Calculated properties

Task: estimate the r2SCAN meta-GGA result for antifluorite potassium oxide (space group #225) (remark: doubtful).
Answer: hole mass (harmonic mean over directions) 4.434 m_e

Task: estimate the DFT-LDA result for Nb$_{4}$P$_{2}$O (space group #187) (remark: doubtful: it includes the strain energy of another functional's geometry).
Answer: energy of formation -1.03 eV/atom

Task: estimate the DFT-LDA result for ordered ZrS$_{0.75}$Se$_{1.25}$ (space group #156) (remark: doubtful).
Answer: density of states within about 0.4 eV of the Fermi level 0.308 states/eV per atom

Task: estimate the DFT (PBEsol) result for bismuth-I.
Answer: lattice constant a 4.523 Å, lattice constant c 11.63 Å, density 10.11 g/cm³, mean distance to the nearest neighbour 3.079 Å, shortest distance from Bi to its first shell of neighbours 3.079 Å and longest distance from Bi to its first shell of neighbours 3.444 Å
Experiment gives it a = 4.54, c = 11.84 Å (A7, hexagonal axes) and a density of 9.8 g/cm³ (native bismuth).

Q: What does r2SCAN meta-GGA give for Ga$_{2}$NiLa (space group #65)?
A: The density of states within about 0.2 eV of the Fermi level is 0.648 states/eV per atom.

Q: What does r2SCAN meta-GGA give for InAgK$_{2}$Cl$_{6}$ (space group #225)?
A: The volume is 27.8 Å³/atom.

Task: estimate the DFT (PBE) result for PtPb (space group P63/mmc) (on the lattice of PtSn).
Answer: density of states within about 0.2 eV of the Fermi level 0.464 states/eV per atom and mean Fermi velocity 8.206 10⁵ m/s

Task: estimate the PET-OMAD-S (machine-learned potential) result for ordered Al$_{0.5}$Sc$_{0.25}$In$_{0.25}$N (space group #160).
Answer: energy of formation -1.06 eV/atom

Task: estimate the DFT (PBEsol) result for cotunnite (lead chloride) (space group #62) (-1.6% [100] uniaxial strain).
Answer: static permittivity 29.4
Experiment gives unstrained PbCl2 (Pnma) a static permittivity of 33.5 (273 K, 0.5-3 MHz).

Q: What does DFT (PBEsol) give for an atomically thin sheet of GeBiSbTe4 (uniaxially strained in-plane by -1%, normal to a shortest lattice vector) (remark: doubtful)?
A: The electron affinity is 4.90 eV.

Q: What does SCAN give for a free-standing 2D crystal of indium sulfide?
A: The ionization energy is 7.24 eV.

Task: estimate the DFT-LDA result for Cs$_{2}$TeSe$_{2}$ (space group #36) (+1.6% [010] uniaxial strain).
Answer: mean electron mass 0.56 m_e

Task: estimate the PET-OMat-S (machine-learned potential) result for TaPb$_{2}$TiO$_{6}$ (space group #25) (remark: without LO-TO splitting).
Answer: top optical phonon 604 cm-1

Q: What does r2SCAN+rVV10 give for Sn$_{3}$BaO$_{4}$ (space group #8) (2 GPa)?
A: The calculated band gap is 1.03 eV.

Q: What does Stillinger-Weber (force field) give for ZnHgCdSe$_{3}$ (space group #156)?
A: The shear modulus (Hill average) is 24.89 GPa, the Young's modulus (Hill average) is 65.20 GPa, the elastic constant C11 is 100.4 GPa, the elastic constant C12 is 42.22 GPa, the elastic constant C13 is 35.34 GPa and the elastic constant C33 is 89.61 GPa.

Q: What does revTPSS give for VTi$_{2}$Hf$_{2}$N$_{5}$ (space group #44) (remark: doubtful)?
A: The largest spin moment on one atom is 1.146 μB.